Computed values

## amorphous InGaZnO4, Ga atom (bonded to 5 O; 3.78 Å from the defect) at an O vacancy holding two H (charge +2; as one H on metal and a hydroxyl; the missing O was bonded to 2 In and 1 Ga; nearest metals Ga at 1.8 Å, In at 2.1 Å, In at 3.0 Å, Ga at 3.7 Å and Ga at 3.7 Å)
LAK on r2SCAN geometries results
remark: such values missed their lab check; a learned potential made the glass
quadrupole coupling C_Q of ⁷¹Ga: 16.4 MHz